First-principles data

Formula	Symmetry	System	Method	Result	measured
sodium tantalum tungsten nitride (NaTaWN4)	I-4	-	r2SCAN	average volume per atom 17.8 Å³ per atom	-
MgRhIr2Zn6	Cmmm	-	r2SCAN	formation enthalpy -0.29 eV/atom	-
zirconium manganese silicide (ZrMnSi)	Pnma	double counting: fixed, bands: pbesol, kelvin: 600	PBEsol+DMFT at 600 K with a fixed double counting, paramagnetic	PM-state E_gap (DMFT) 0.0 eV; max. long-lived local moment mz (DMFT, PM phase) 1.70 μ_B; largest unscreened (instantaneous) local moment along one axis within DMFT 2.51 μ_B	-
LaCu3O5C	Pcca	-	r2SCAN+rVV10	total magnetic moment per atom 0.00 μB/atom	-
hexagonal NbB2	-	(11-22) facet	r2SCAN	work function 4.32 eV	NbB2 (P6/mmm): work function 3.65 eV (probably effective work function, thermionic emission)
manganese iron tungsten oxide (Mn6Fe2W3O18)	P1	-	r2SCAN+U	total magnetic moment per atom 0.69 μB/atom	-
manganese titanium niobium nitride (MnTiNbN2)	P4/nmm	-	r2SCAN	mass density 6.89 g/cm^3; decomposition energy (negative if stable) 80 meV per atom; cohesive energy Ec 6.02 eV/atom; N(EF) 0.40 per eV per atom	-
Ca10ZrO12	P2/m	-	the learned potential PET-MAD, at its own relaxed structure and not DFT's	mean atomic volume of the MLFF-optimized structure 14.20 Å³ per atom; MLFF-predicted E_form after MLFF relaxation -3.177 eV/atom; formation energy with respect to competing phases, with relaxations and energies from the same ML interatomic potential 125 meV per atom	-